Simulation summary

AuGa₂Se₄ in P4̄2m was studied in r2SCAN+rVV10, where its reflectance at a wavelength of 450 nm equals 24 %, its reflectance at a wavelength of 550 nm equals 20 %, its reflectance at a wavelength of 633 nm equals 18 % and its reflectance at a wavelength of 650 nm equals 18 %.
Th₂H₂Se₃ in Immm was studied in r2SCAN, where its mean atomic volume equals 20.4 Å³/atom.
Within r2SCAN+rVV10, C₁₉H₁₅N₃O₂ in P1̄ is found to have a computed bandgap energy of 2.06 eV.
perovskite LuGaO₃ was studied in r2SCAN, where its mean Bader basin volume V_Bader of Lu equals 11.4 Å³, its mean Bader basin volume V_Bader of Ga equals 6.8 Å³ and its mean Bader basin volume V_Bader of O equals 11.7 Å³.